Calculated properties

At the r2SCAN+rVV10 level, the band of the Ti-O stretch of OH bonded to Ga and Ti (mixed with the Ga-O stretch of O bonded to Ga and Ti; one mode per cell) at the reacting site after the step O-H* + TiCl4 → O-TiCl3* + HCl on amorphous InGaZnO4 slab bearing 6.9 OH per square nanometer of surface (in-plane cell area of 1.2 nm²) (remark: not checked against measurements; one small patch, and a learned potential made the glass; the product may have lower forms) shows an infrared intensity (per cell, field normal to the surface) of 42 km/mol. At the DFT-r2SCAN level, a Zn atom (bonded to 4 O; 3.41 Å from the defect) at an O vacancy (charge 0; the missing O was bonded to 1 In and 3 Zn; nearest metals Zn at 1.6 Å, Zn at 2.1 Å, Zn at 2.3 Å, In at 2.6 Å and Zn at 3.3 Å) in amorphous In-Zn oxide (In:Zn = 1:5) (remark: not checked against measurements; a learned potential made the glass; with the core hole its sign may differ) shows an initial-state Zn 1s binding-energy shift (relative to its element's mean in the defect-free film) of 0.02 eV and an initial-state Zn 1s binding-energy shift (relative to the same atom without the defect) of 0.09 eV. At the G0W0@ωB97X-D3(BJ)//ωB97X-D3(BJ) level, gaseous MnI3 (name: manganese triiodide) (remark: not checked against measurements; spin-contaminated) shows a binding energy of occupied level 19 (counted from the highest, with levels of like energy grouped) of 20.8 eV, a binding energy of occupied level 20 (counted from the highest, with levels of like energy grouped) of 21.3 eV, a binding energy of occupied level 21 (counted from the highest, with levels of like energy grouped) of 21.8 eV and a binding energy of occupied level 22 (counted from the highest, with levels of like energy grouped) of 22.3 eV. According to rev-vdW-DF2, AlH(EtCp) adsorbed on Al-terminated NiAl(100) (remark: an adsorbate's ring lies on the surface, and has nearly left its metal; some starts fell apart, so it may be short-lived) has a shortest bond from adsorbate Al to surface Al of 2.51 Å, a shortest bond from adsorbate C to surface Al of 2.04 Å, a shortest bond from adsorbate H to surface Al of 1.73 Å, a longest C-C bond length within the adsorbate of 1.57 Å, a Al-C bond length within the adsorbate of 1.99 Å and a Al-H bond length within the adsorbate of 1.78 Å. At the HSE06-D3(BJ)//r2SCAN+rVV10 with a ωB97M-V cluster correction level, the etch step (*Ge)2(*GeH)Ge• + C2F6(g) → (*Ge)2(*GeH)GeF + CF3(CF2)(g) (the dangling bond taking F from C2F6) on dimerized Ge(100)-(2×1) with one terminal Ge-H bond per dimer atom (simulation cell of 1.28 nm²) (remark: r2SCAN+rVV10 missed its lab check on barriers; semilocal DFT tends to lower or remove radicals' barriers) shows an activation barrier (from the adsorbed state) of 1.75 eV, a transition-state energy (relative to the separated reactants) of 1.54 eV, a reverse barrier (from the adsorbed products) of 1.18 eV and an overall barrier (largest rise from any state to a later one, desorption included) of 1.75 eV. At the r2SCAN ΔSCF on r2SCAN+rVV10 geometries level, a surface Hf atom (bonded to 6 O and H; 1.6 Å below the adsorbate-free surface's top heavy atom) beside the adsorbed product of the step O-SiH2(NHtBu)* + H2O → O-SiH2(OH)* + tBuNH2 (earlier: SiH2(NHtBu)2 binds at O-H and loses NHtBu as tBuNH2) on hydroxylated monoclinic HfO2(-111) surface (2.3 terminal OH/nm², 2.3 bridging OH/nm²) (0.76 nm⁻² coverage) (remark: its lab check passed, but had no case like this; the product may have lower forms; less sure for a transition metal in a compound) shows a core-level Hf 4f7/2 binding-energy shift (relative to the substrate's own line) of 0.02 eV, an initial-state part of the Hf 4f7/2 shift (relative to the substrate's own line) of -0.07 eV and a final-state (screening) part of the Hf 4f7/2 shift (relative to the substrate's own line) of 0.09 eV. At the rev-vdW-DF2 level, Si3H8 on MnP-type RhSi(011) (axes b < a < c), Si termination, precovered with 8.8 Cl per nm² (in-plane cell area 1.58 nm²) shows a shortest bond from adsorbate Si to surface Rh of 2.54 Å, a shortest bond from adsorbate H to surface Rh of 1.64 Å, a longest Si-H bond length within the adsorbate of 1.76 Å and a longest Si-Si bond length within the adsorbate of 2.39 Å. At the DFT-r2SCAN level, vanadium (V, which isn't a vacancy) on B's site in cubic BAs in F-43m (net spin 2 μB at charge 0 and 3 μB at charge -1, in a metastable form at charge -1) (remark: one charge would lose its carrier to a band; such values missed their lab check) shows an emission width at 0 K (hole capture at charge -1) of 0.14 eV. According to r2SCAN+rVV10, a 2-atom Pd cluster on α-cristobalite SiO2(101) with 4.9 F per nm² (lowest form found, unreacted with the surface) (remark: this method missed its lab check) has a binding energy per atom against free atoms (positive if bound) of 1.31 eV. At the HSE06 ΔSCF on r2SCAN geometries level, an O atom (neighbours Zn at 1.94 Å (which has 5 O), Zn at 1.94 Å (4 O), In at 2.15 Å (6 O), In at 2.28 Å (5 O)) in amorphous InGaZnO_x (In/Ga/Zn molar ratio 2/1/3) (pristine, quenched model 4) (remark: not checked against measurements; a learned potential made the glass) shows a core-level O 1s binding-energy shift (relative to its element's mean in the defect-free film) of -0.01 eV. At the harmonic transition-state theory on rev-vdW-DF2 level, the reaction Ti(N(CH3)2)3(Cp)* → Ti(CH3NCH2)(N(CH3)2)2(Cp)* + H* on Si-terminated C54-TiSi2(111) precovered with 13.2 H per nm² (1.82 nm² cell) (remark: this method missed its lab check on clean surfaces' barriers; the surface itself rearranges; the layer rearranges into a lower form than its reference; the layer has a lower arrangement that the search missed; counts from the reactant's rearranged layer; the top may be too high, as its layer is in a higher form than the reactant's; the search may have missed a lower arrangement of the layer; may include a further rebuilding of the surface; no saddle, and the path may rise further; may be too fast, as any rise to the separated fragments isn't counted) shows a log10 of the forward rate constant in s⁻¹ (200 °C) of 0.6, a log10 of the forward rate constant in s⁻¹ (300 °C) of 2.5 and a log10 of the forward rate constant in s⁻¹ (400 °C) of 3.8. At the r2SCAN+rVV10 level, a bilayer of BiTeCl (Te-Bi-Cl from the bottom) on BiTeCl (Cl-Bi-Te from the bottom) sliding from AcB CaB to AcB AbC stacking (stacking written from the bottom layer up, anion sites capitalized) (remark: not checked against measurements) shows a lattice constant (fixed at the lone layer's) of 4.247 Å, a magnitude of the electrostatic potential step across a lone BiTeCl layer on this lattice of 0.980 V, a change in the electrostatic potential step (vacuum above minus below) of 62.4 mV, a switchable 2D polarization (half the magnitude of the change in the vertical dipole per area) of 0.276 pC/m, an interlayer binding energy of 14.64 meV/Å² and a sliding barrier of 21.21 meV per unit cell. At the r2SCAN+rVV10 level, polar Pca2₁ HfO2 with cation-site fractions of 3.12% Ca and 3.12% W (zero stress, single Hf30CaWO64 SQS, homogeneous polarization switching via the tetragonal phase) (remark: this method missed its lab check; probably an upper bound; real films switch at far lower fields) shows an intrinsic coercive field from the path's steepest slope (forward) of 15.5 MV/cm and an intrinsic coercive field from the path's steepest slope (backward) of 14.0 MV/cm. At the r2SCAN+rVV10 level, layered hexagonal (held flat) Al0.75Sc0.25N with C on 4.17% of the anion sites and O on 4.17% of the anion sites (no applied stress, one SQS realization with cell contents Al36Sc12C2N44O2) (remark: not checked against measurements) shows an energy relative to the wurtzite phase of 112.9 meV per formula unit. According to r2SCAN on r2SCAN+rVV10 geometries, a C atom (in C5H7O2; bonded to O and 2 C; one of 2 alike) of reacted acetylacetone (enol) (split into C5H7O2 (on La) and H (on O)) on bare h-La2O3(0001) (0.83 nm⁻² coverage) (remark: other products may be lower; a little less sure, as it converged slowly) has a Bader charge of C (with the core hole, counting its charge) of -0.37 e and an adsorbate's gain of Bader electrons with the core hole (which overstates the charge transfer) of 0.21. At the DFT-r2SCAN level, an In atom (bonded to 5 O at 2.05 to 2.18 Å) in amorphous InZnO_x (In/Zn = 2/1) (pristine, quenched model 4) (remark: such values missed their lab check, which had only other elements; a learned potential made the glass) shows a quadrupole coupling C_Q of ¹¹⁵In of -138 MHz and a field-gradient asymmetry η of 0.56.